Computed values

Calculations on the Sb_Si defect in andalusite (Al2SiO5) (1 in every 4 substituted) with MS2 (remark: doubtful: differences from other cells or methods may come from unequal k-meshes, smearings or other settings) yield a largest atomic spin magnetic moment of 0.201 μB.
Calculations on the (11-20) surface of ZnMoF6 in R-3 (10.4 Å thick) with HSE12s yield a largest atomic spin magnetic moment of 1.287 μB.